{"compound": "O₉P₃Sc", "space_group": "Cc, no. 9", "method": "r2SCAN0", "formation energy per atom [eV atom⁻¹]": -2.77}
{"compound": "K3W2Cl9", "space_group": "P63/m", "method": "HSEsol", "computed direct gap E_g^dir [eV]": 2.23, "computed energy gap including spin-orbit interaction [eV]": 2.03, "theoretical density [g/cm^3]": 3.71, "formation energy with respect to competing phases [meV atom⁻¹]": 20}
{"compound": "Mn5Si3", "space_group": "P63/mcm", "method": "DFT-PBE", "theoretical density [g/cm^3]": 6.46, "formation energy with respect to competing phases [meV atom⁻¹]": 48, "cohesive energy E_c [eV atom⁻¹]": 4.48, "N(E_F) [per eV per atom]": 0.93, "measured": "density = 6.01 g/cm³ (hexagonal)"}
{"compound": "TaAsF8", "space_group": "P1", "method": "r2SCAN+D4", "theoretical density [g/cm^3]": 4.55, "formation energy with respect to competing phases [meV atom⁻¹]": 27}